Simulation summary

C15H11FO in No. 9 by r²SCAN+rVV10 -> electron effective mass for density of states calculations 4.3 m0, 300 K effective density of conduction-band states N_C 2.2e+20 cm⁻³, energy offset of the second conduction band from the first 0.02 eV, effective mass of holes 12 m0, DOS effective mass m*_DOS (holes) 11 m0, 300 K effective density of valence-band states N_V 9.2e+20 cm⁻³
Li2FeP2O7 in P21 by r²SCAN+U -> electron effective mass for density of states calculations 17 m0, 300 K effective density of conduction-band states N_C 1.7e+21 cm⁻³, splitting between the lowest CB and the next like-spin CB 0.13 eV, DOS effective mass m*_DOS (holes) 23 m0, 300 K effective density of valence-band states N_V 2.8e+21 cm⁻³, VB1–VB2 splitting in the spin channel of the VBM 1.46 eV
ErTl2RbBr6 in No. 146 by r²SCAN+rVV10 -> electron effective mass for density of states calculations 3.9 m0, 300 K effective density of conduction-band states N_C 1.9e+20 cm⁻³, energy offset of the second conduction band from the first 0.15 eV, effective mass of holes 4.0 m0, DOS effective mass m*_DOS (holes) 5.3 m0, 300 K effective density of valence-band states N_V 3e+20 cm⁻³
CuZn2AlSe4 in I-42m by DFT-r2SCAN -> electron effective mass for density of states calculations 0.14 m0, 300 K effective density of conduction-band states N_C 1.3e+18 cm⁻³, energy offset of the second conduction band from the first 0.99 eV, effective mass of holes 1.0 m0, DOS effective mass m*_DOS (holes) 1.1 m0, 300 K effective density of valence-band states N_V 2.9e+19 cm⁻³
SrCaCu2As2 in P-3m1 by DFT-r2SCAN -> electron effective mass for density of states calculations 2.8 m0, 300 K effective density of conduction-band states N_C 1.2e+20 cm⁻³, energy offset of the second conduction band from the first 0.17 eV, effective mass of holes 0.20 m0, DOS effective mass m*_DOS (holes) 0.40 m0, 300 K effective density of valence-band states N_V 6.2e+18 cm⁻³
ScAg2Cl5 in No. 63 by r²SCAN+rVV10 -> electron effective mass for density of states calculations 4.8 m0, 300 K effective density of conduction-band states N_C 2.7e+20 cm⁻³, energy offset of the second conduction band from the first 0.00 eV, effective mass of holes 3.2 m0, DOS effective mass m*_DOS (holes) 5.3 m0, 300 K effective density of valence-band states N_V 3.1e+20 cm⁻³
Pb2SrBr6 in No. 12 by r²SCAN+rVV10 -> electron effective mass for density of states calculations 0.69 m0, 300 K effective density of conduction-band states N_C 1.4e+19 cm⁻³, energy offset of the second conduction band from the first 0.71 eV, effective mass of holes 2.8 m0, DOS effective mass m*_DOS (holes) 5.1 m0, 300 K effective density of valence-band states N_V 2.9e+20 cm⁻³
Fe5Te6O18Cl2 in No. 1 by r²SCAN+U+rVV10 -> electron effective mass for density of states calculations 6.2 m0, 300 K effective density of conduction-band states N_C 3.8e+20 cm⁻³, splitting between the lowest CB and the next like-spin CB 0.02 eV, energy separation to the opposite-spin conduction band minimum 0.26 eV, effective mass of holes 29 m0, DOS effective mass m*_DOS (holes) 8.5 m0
AlNa2Br5 in No. 63 by r²SCAN+rVV10 -> electron effective mass for density of states calculations 0.49 m0, 300 K effective density of conduction-band states N_C 8.6e+18 cm⁻³, energy offset of the second conduction band from the first 0.45 eV, effective mass of holes 5.9 m0, DOS effective mass m*_DOS (holes) 13 m0, 300 K effective density of valence-band states N_V 1.1e+21 cm⁻³
Na2TlInCl6 in R3 by r²SCAN+rVV10 -> electron effective mass for density of states calculations 5.8 m0, 300 K effective density of conduction-band states N_C 3.5e+20 cm⁻³, energy offset of the second conduction band from the first 1.41 eV, effective mass of holes 4.3 m0, DOS effective mass m*_DOS (holes) 9.6 m0, 300 K effective density of valence-band states N_V 7.4e+20 cm⁻³
AlNaFr2H6 in No. 225 by DFT-r2SCAN -> electron effective mass for density of states calculations 0.37 m0, 300 K effective density of conduction-band states N_C 5.7e+18 cm⁻³, energy offset of the second conduction band from the first 3.68 eV, effective mass of holes 2.4 m0, DOS effective mass m*_DOS (holes) 4.3 m0, 300 K effective density of valence-band states N_V 2.2e+20 cm⁻³
Zr2HfLi6N6 in No. 162 by DFT-r2SCAN -> electron effective mass for density of states calculations 2.8 m0, 300 K effective density of conduction-band states N_C 1.2e+20 cm⁻³, energy offset of the second conduction band from the first 0.36 eV, effective mass of holes 0.63 m0, DOS effective mass m*_DOS (holes) 1.4 m0, 300 K effective density of valence-band states N_V 4.2e+19 cm⁻³